| formula | case | theory | result |
|---|---|---|---|
| fourth transition state in the aqueous cleavage of the Si-O bond of Si(OSi(OH)3)2F-OSi(OH)3 (a cluster model of SiO2) by water (helped by H3PO4) | 3 further explicit waters, etchant at 1 mol/L, associative path; at this point: Si-O breaks | ωB97M-V/SMD//B3LYP-D4 | Si(central)–O(leaving) Wiberg index 0.21; central Si atomic charge (IAO) 1.96 e; q_IAO(leaving O) -0.87 e |
| the second intermediate in the aqueous cleavage of the Si-O bond of Si(OH)2F-OSi(OH)3 (a cluster model of SiO2) by acid hydrolysis with H3O⁺ | 3 further explicit waters, etchant at 1 mol/L, associative path; at this point: adduct | ωB97M-V/SMD//B3LYP-D4 | Si(central)–O(leaving) Wiberg index 0.55; central Si atomic charge (IAO) 1.94 e; q_IAO(leaving O) -1.04 e |
| first intermediate in the aqueous cleavage of the Si-O bond of SiF3-OSi(OH)F2 (a cluster model of SiO2) by HF with H3O⁺ | 3 further explicit waters, etchant at 1 mol/L, its parts already together, associative path; at this point: adduct | ωB97M-V/SMD//B3LYP-D4 | Si(central)–O(leaving) Wiberg index 0.65; central Si atomic charge (IAO) 2.07 e; q_IAO(leaving O) -1.02 e |
| second transition state in the aqueous cleavage of the Si-O bond of Si-OH at a corner of the cage Si4O6, whose other corners bear H (a cluster model of SiO2) by F⁻ | 3 further explicit waters, etchant at 1 mol/L, associative path; at this point: Si-O forms | ωB97M-V/SMD//B3LYP-D4 | Si(central)–O(leaving) Wiberg index 0.65; central Si atomic charge (IAO) 1.87 e; q_IAO(leaving O) -0.87 e; WBI(Si–O, forming) 0.11 |